| Compound | Space group | Method | Static dielectric constant |
|---|---|---|---|
| CaAlGa3O7 | P1 | DFT (PBEsol) | 11.6 |